Simulation summary

crystal, theory, d_min(adatom–W) at the saddle point of the lowest-energy hopping path [Å], elevation above the unadsorbed surface's outermost atom at the activated state of the easiest hop [Å], q_Bader at the saddle point of the easiest hop [e], absolute Hirshfeld spin moment of the adatom at the saddle point of the easiest hop [μB]
a single Al adatom on W(110) under 3% of biaxial tension, r²SCAN+rVV10, 2.55, 2.03, 0.73, 0.00